Simulation summary

Within r2SCAN, a nanosheet of HfSn4S9Se is found to have a computed maximum gap around the Fermi energy of 0.924 eV and a computed ε(lowest unoccupied) − ε(highest occupied) of 0.924 eV. orthorhombic Cd3Se2S (F222) was studied in HSE06, where its computed band gap equals 1.66 eV. Within HSE06, the (100) surface of MgNi2Si2 (I4/mmm) (9.5 Å film) is found to have an average DOS within approximately ±0.2 eV of the Fermi level of 0.301 states/eV per atom. Within r2SCAN+SOC, the (110) surface plane of tetragonal Ti4TaAl5 (P4/mmm) (4.0 Å thick film) is found to have an average DOS within approximately ±0.2 eV of the Fermi level of 1.595 states/eV per atom. monoclinic FeIr2 (C2/m) was studied in HSE06 (remark: not the ground state), where its average DOS within approximately ±0.2 eV of the Fermi level equals 0.464 states/eV per atom, its degree of spin polarisation around EF equals -13.67 % and its largest on-site spin moment equals 3.579 Bohr magnetons. I_{S} (4-fold site) in hexagonal trivanadium tetrasulfide (P63/m) (sublattice concentration 1/16) was studied in HSE06 (remark: doubtful: the cell isn't fully relaxed), where its average DOS within approximately ±0.4 eV of the Fermi level equals 0.178 states/eV per atom. Pb_{Pt} in hexagonal Pt2Sn3 (P63/mmc) (6.25% Pb doping) was studied in r2SCAN, where its unit cell dimension a equals 4.426 Å, its unit-cell edge length c equals 13.09 Å, its average of the 8 shortest interatomic distances from the doping site equals 3.027 Å and its relative change in volume per atom equals 2.847 %. As_{Ga} in tetragonal MgPt5Ga (P4/mmm) (sublattice concentration 1/4) was studied in AM05, where its average DOS within approximately ±0.4 eV of the Fermi level equals 0.724 states/eV per atom. Within HSE06+D3(BJ), P_{S} (site 2 of 3) in orthorhombic indium sulfide (Pbam) (sublattice concentration 1/24) (remark: doubtful: it includes the strain energy of another functional's geometry) is found to have a substitutional energy of 2.24 eV. The (100) surface of CsGaBr4 (Pnma) (6.1 Å film) was studied in r2SCAN, where its electron affinity equals 2.77 eV. A neutral Al-on-Cu antisite (site 4 of 4) in Cu4Ga3AlSe8 (P1) (32-atom cell) was studied in PBEsol, where its mean radial displacement of the defect's first coordination shell (positive outward) equals 0.018 Å and its largest atomic shift in the host crystal equals 0.157 Å. Within HISS, the (11-20) surface of PdNiAuIn2 (P3m1) (6.6 Å film) is found to have a work function φ of 4.50 eV. Bi substituting for Ge in SnPtGe (F-43m) (1 in 8) was studied in PBEsol, where its substitutional energy equals 0.74 eV. Within HSE06, La_{Y} (next to 3 N) in rhombohedral Y8CN3 (R-3m) (sublattice concentration 1/32) is found to have an average DOS within approximately ±0.4 eV of the Fermi level of 0.516 states/eV per atom. Within HSE06, neutral V_{S} (next to 1 Ac, 3 Na and 2 Y) in monoclinic Na2AcYS4 (P2/m) (32-site supercell) is found to have a computed maximum gap around the Fermi energy of 2.562 eV and a computed ε(lowest unoccupied) − ε(highest occupied) of 0.643 eV. Si substituting for Ga (site 1 of 2) in Ga2Al4P3As3 (P3m1) (1 in 8) was studied in r2SCAN-L (remark: doubtful), where its computed maximum gap around the Fermi energy equals 0.942 eV. Within mBEEF, orthorhombic HfPtGe (Pnma) (remark: doubtful: it includes the strain energy of another functional's geometry) is found to have a ΔEf of -1.02 eV per atom. Neutral V_{Fe} (site 2 of 3) in rhombohedral Sc2HfFe9 (R-3m) (36-site supercell) was studied in PBEsol, where its average DOS within approximately ±0.4 eV of the Fermi level equals 1.038 states/eV per atom, its degree of spin polarisation around EF equals -3.73 %, its cell spin magnetic moment equals 34.95 Bohr magnetons and its largest on-site spin moment equals 1.765 Bohr magnetons. monoclinic Pd6Cu2Ge (C2/m) was studied in HISS, where its average DOS within approximately ±0.2 eV of the Fermi level equals 0.236 states/eV per atom. trigonal TaMoS3Se (P3m1) was studied in r2SCAN+D3(BJ), where its unit cell dimension a equals 3.279 Å and its unit-cell edge length c equals 24.90 Å. Within HISS, tetragonal MgCu2GeSe4 (I-42m) is found to have an effective mass of electrons of 0.17 m0. Nb3VB4 (Pc) was studied in GAM (remark: doubtful: it includes the strain energy of another functional's geometry), where its ΔH_mix relative to VB (I41/amd) and NbB (I41/amd) equals 52.03 meV atom⁻¹. Within r2SCAN, the (11-20) surface plane of rhombohedral MgY2CoO6 (R-3) (8.1 Å thick film) is found to have a magnetic moment of 0.23 μ_B/atom. The (101) surface plane of tetragonal HfAgGe2 (P4/nmm) (7.1 Å thick film) was studied in v2-sregTM, where its computed band gap equals 0.00 eV. The (100) surface plane of tetragonal TaNb2Si2 (P4/mbm) (13.4 Å thick film) was studied in PBEsol, where its work function φ equals 4.34 eV. Within EAM (force field), tetragonal WAgCu (I4mm) is found to have a C44 of 65.73 GPa, a Poisson's ratio νH in the Hill approximation of 0.355, a polycrystalline longitudinal sound velocity of 3.754 km s⁻¹, a vt (polycrystal) of 1.780 km s⁻¹ and a θD from elastic constants of 237.7 K. Within r2SCAN, Ca_{K} in orthorhombic K2Ag2TiSe4 (C222) (sublattice concentration 1/8) is found to have a computed maximum gap around the Fermi energy of 1.151 eV and a computed ε(lowest unoccupied) − ε(highest occupied) of 0.337 eV. The (010) surface plane of monoclinic Ca3Ni2Ga4 (C2/m) (6.4 Å thick film) was studied in HSE06 (remark: doubtful: it includes the strain energy of another functional's geometry), where its surface energy per unit area equals 1.05 J m-2. trigonal Sr2CaO3 (P-3m1) was studied in HLE16, where its harmonic mean of the directional hole effective masses equals 1.124 m0. Au_{Cu} in orthorhombic SrCu2O3 (Cmmm) (sublattice concentration 1/12) was studied in MS-PBEl, where its average DOS within approximately ±0.4 eV of the Fermi level equals 0.292 states/eV per atom. Within r2SCAN+rVV10, Zn_{Cu} (site 1 of 2) in monoclinic PdNi4Cu3 (P2/c) (sublattice concentration 1/12) (remark: doubtful: it includes the strain energy of another functional's geometry) is found to have a substitutional energy of -0.61 eV. Within PET-MAD-S 1.6 (machine-learned potential), neutral V_{Se} (6-fold site) in monoclinic Ge7SSe2Te4 (Cm) (42-site supercell, all Δμ = 0 relative to the elemental phases) is found to have an E_form of 2.25 eV.